[DD-RSH-CAM] rhombohedral yttrium oxyfluoride in R-3m, nitrogen substitutional on fluorine: shortest N–O bond length, q = +1 = 1.39 Å, displacement of N from the lattice site in charge state +1 = 1.25 Å, shortest N–Y bond length, q = -1 = 2.34 Å, displacement of N from the lattice site in charge state -1 = 0.02 Å, shortest N–Y bond length, q = -2 = 2.21 Å, displacement of N from the lattice site in charge state -2 = 0.04 Å
[HSE06] monoclinic gallium oxide, nitrogen interstitial: shortest N–O bond length, q = +3 = 1.18 Å, shortest N–O bond length, q = +1 = 1.22 Å, shortest N–O bond length, q = 0 = 1.32 Å, shortest N–O bond length, q = -1 = 1.45 Å
[DD-RSH-CAM] polar orthorhombic hafnium oxide in Pca21, nitrogen substitutional on oxygen, at the 4a Wyckoff position with 3 Hf + 1 O neighbours, average distance 2.21 Å: shortest N–O bond length, q = +5 = 1.24 Å, displacement of N from the lattice site in charge state +5 = 1.87 Å, shortest N–O bond length, q = +4 = 1.30 Å, displacement of N from the lattice site in charge state +4 = 1.58 Å, shortest N–O bond length, q = +3 = 1.42 Å, displacement of N from the lattice site in charge state +3 = 1.45 Å
[HSE06] WO3 (tungsten trioxide) in P21/c, nitrogen interstitial: shortest N–O bond length, q = +3 = 1.23 Å, shortest N–O bond length, q = +1 = 1.17 Å, shortest N–O bond length, q = 0 = 1.26 Å
[DD-RSH-CAM] bromellite (beryllium oxide), nitrogen substitutional on oxygen: shortest N–O bond length, q = +2 = 1.42 Å, displacement of N from the lattice site in charge state +2 = 0.74 Å, shortest N–Be bond length, q = +1 = 1.71 Å, displacement of N from the lattice site in charge state +1 = 0.22 Å, shortest N–Be bond length, q = 0 = 1.65 Å, displacement of N from the lattice site in charge state 0 = 0.15 Å
[r2SCAN] anatase TiO2 in I41/amd, interstitial N (remark: this charge state isn't settled): shortest N–O bond length, q = +5 = 1.24 Å, shortest N–O bond length, q = +3 = 1.27 Å, shortest N–O bond length, q = +2 = 1.37 Å